bare GaN(10-10) surface, ordered monolayer of the phosphonic acid C12H11O3P (R-PO(OH)2 → RPO3H* + H*, R = biphenyl-4-yl, H* on a surface anion), 3.04 molecules per nm², 1 per cell / rev-vdW-DF2 (remark: protons moved, so the layer isn't quite the equation's product) / average number of bonds to the surface 2 per molecule / average O–Ga bond length (molecule–surface) 1.84 Å